## β-magnesium molybdate [C2/m, #12]
r2SCAN meta-GGA results
shear modulus: 34.3 GPa
E: 91.6 GPa
ν: 0.34
mass per unit volume: 3.81 g/cm3
inverse volume compressibility: 91.1 GPa
universal anisotropic index: 1.9